First-principles data

EAM (force field) run on Pd2Ag2Al (space group I4/mmm) (remark: doubtful: it relaxed to a cell whose proportions differ from the given one's by over 8%) finished: mean atomic volume = 15.9 Å³ per atom
rMS-RPBEl run on FrAuS (space group Cmcm) finished: computed lowest direct band-gap energy E_dir = 1.854 eV